Computed values

zinc-blende Ge0.5Si0.5, zinc substituting for silicon, ordered structure, -2 charge state; r2SCAN; distance from Zn to Ge (the 4 nearest Ge) 2.38 Å; stretching force constant between Zn and Ge (the 4 nearest Ge) 6.2 eV/Å²